atomic H on Cl-precovered Rh(211) (5.6 Cl/nm²), in-plane cell area 1.07 nm² / rev-vdW-DF2 (remark: this method missed its lab check on clean surfaces) / formation energy referenced to gas-phase H2: -0.38 eV / ΔΔE_ads vs. clean surface (positive = weaker binding): 0.18 eV
wurtzite GaN (P63mc), Ir on Ga's site, charge 0, spin 1, about Cs symmetry / DD-PBE0 on HSE06 geometries / N↑ − N↓ summed over all Ga atoms: 0.13 electrons / N↑ − N↓ summed over all Ir atoms: 1.22 electrons / N↑ − N↓ summed over all N atoms: 0.65 electrons
initially adsorbate-free Al(111) slab with O added at an areal density of 3.6 nm⁻², recoil ejection of AlO from the surface, collective kick of the AlO unit (shared ligands in) along the surface normal, outward, 6 Al–Al, 1 Al–O and 2 O–Al bonds to the surface, Al at −0.61 Å relative to the highest atom, 0.83 nm² cell, 0 K, one 12.33 eV trajectory / r2SCAN molecular dynamics / rise in potential energy 175.65 fs into the simulation: 9.20 eV
adsorbate-free Mo (110) facet, Ru atom (bonded to 6 C, and to 4 Mo of the surface) of intact adsorbed RuCp2, surface concentration Γ = 0.89 nm⁻² / RPBE ΔSCF on r2SCAN+rVV10 geometries (remark: not checked against measurements; partly dissociated, with a bond stretched by over 18%; less sure for a transition metal in a compound) / core-level Ru 3d5/2 binding-energy shift (relative to Ru bonded to 10 C in gaseous RuCp2, after adding the adsorbate-free surface's work function): -1.45 eV
Si on Ga's site with added H near the interface of pseudomorphic Al0.25Ga0.75N on GaN(0001), Ga-face GaN(0001)/Al0.25Ga0.75N, interface no. 1, 3.6 Å on the GaN side / TASK (remark: one site in one model; the passivant doesn't stay bonded at the defect; the same calculation in HSE06 missed its lab check) / E_t − E_v (+2/0), GaN: 1.95 eV
rhombohedral lanthanum aluminum oxide (R-3c), interstitial P diffusion, path: the lowest for long-range travel, charge -1 / r2SCAN (remark: rough, as the host's stress is far from linear; depends on the cell's size; a rival form or path lies close; not checked against measurements) / lowest eigenvalue of the saddle-point elastic dipole tensor relative to the orientation-averaged ground state (positive for lattice expansion): -0.2 eV / middle principal value of the elastic dipole difference between the transition state and the orientational average of the ground state, positive for expansion: 6.6 eV / largest principal value of the saddle-point elastic dipole tensor relative to the orientationally averaged ground-state dipole tensor (positive for lattice expansion): 16.3 eV
HfO2(-111) (monoclinic, hydroxylated, terminal OH 2.3/nm², bridging OH 2.3/nm²), band of the O-H stretch of hydrogen-bonded OH bonded to Hf and In (one mode per cell) at the reacting site after the step O-H* + InMe3 → O-InMe2* + CH4, in-plane cell area of 1.3 nm² / r2SCAN+rVV10 (remark: such values missed their lab check in r2SCAN+rVV10; noisy force constants; the product may have lower forms) / ω_harm: 3727 1/cm / harmonic wavenumber after deuteration (H → D): 2712 1/cm
Y-doped wurtzite Al0.67Sc0.33N with Y on 16.7% of cation sites, ε = 0% (biaxial), (0001) film, Al24Sc16Y8N48 SQS supercell, collective wurtzite-to-wurtzite inversion via the layered-hexagonal geometry / LDA / ferroelectric polarization P_s along c, half of the total reversal 2P_s: 83.8 μC/cm²
bare Ag(111), ordered monolayer of the alkyne C8H6 (R-C≡CH → RCC* + ½ H2, R = phenyl) / r2SCAN+rVV10 on rev-vdW-DF2 geometries (remark: this kind of calculation missed its lab check) / grafting density giving the lowest per-molecule energy (of 3.47, 3.97 and 4.63): 4.63 molecules/nm²
monoclinic ZrO2 (P21/c), C on O's site, on the O site with 4 Zr neighbours at a mean 2.21 Å, net spin 1 μB at charge +1 and 0 μB at charge 0, in a metastable form at charge +1 / DD-r2SCAN (remark: one charge is never the lowest (negative U)) / charge-state transition level (+1/0) referenced to the VBM: 3.32 eV / charge-state transition level (+1/0) under the CBM: 2.69 eV
amorphous multicomponent oxide with In, Ga and Zn cations in a mole ratio of 1:3:2, O atom (bonded to 3 Ga and 1 Zn; to 1 Ga and 3 Zn without the defect; 2.30 Å from the defect) at an O vacancy with one H 3.6 Å away (charge -1; as H on metal; the missing O was bonded to 1 Ga and 3 Zn; the metals nearest to the vacant site are Zn at 1.2 Å, Ga at 1.6 Å, Zn at 2.4 Å, Ga at 3.0 Å and Ga at 3.5 Å) / r2SCAN (remark: not checked against measurements; a learned potential made the glass; metals trap two of the electrons, and in HSE06 such forms are almost never as stable as charge +1; without the cell's charged background, about 0.2 eV higher per unit of positive charge; with the core hole its sign may differ) / initial-state O 1s core-level shift (CLS) from the mean O binding energy in the defect-free film: -0.13 eV / initial-state contribution to the O 1s binding energy shift, referenced to the same atom with no defect present: 0.04 eV
bare α-quartz SiO2(0001), closed by siloxane bridges, C atom (in C3H8N; bonded to 2 H, C and N) of the adsorbed product of the step Hf(NEtMe)4 → Hf(NEtMe)3* + NEtMe*, coverage 0.70 per nm² / PBEsol ΔSCF on r2SCAN+rVV10 geometries (remark: not checked against measurements; the product may have lower forms) / C 1s chemical shift referenced to the carbon atom bonded to 2 H, N and C in the free tetrakis(ethylmethylamido)hafnium molecule: 0.72 eV